Calculated properties

compound	space group	case	functional	remark	ionization potential [eV]
SrSiO$_3$ (strontium metasilicate)	Pna2$_1$, no. 33	(010)-oriented surface, 11.3 Å film	r2SCAN+D3(BJ)-ATM	-	5.67
NaLiZnO$_2$ (100)	C2/m, no. 12	15.8 Å film	HSE06	-	5.00
Cd$_4$ZnS$_5$ (100)	Imm2, no. 44	8.1 Å film	r2SCAN	-	6.27
WTe$_2$ (tungsten telluride)	-	2D sheet	LDA	-	5.03
SrSiAs$_2$	-	slab model of the (110) surface, about 10 Å thick (on the ordered crystal's own axes), with P for the outermost As	PBEsol	-	4.19
Rb$_2$TeCl$_2$Br$_4$ (101)	I4/m, no. 87	18.3 Å film	HSE06	-	6.49
In$_2$TeS	-	P atom occupying a S lattice site in a sheet, 1 in 9	HSE06	doubtful	6.12
GaAl$_2$As$_2$Sb (010)	Imm2, no. 44	6.2 Å film	EV93	-	4.42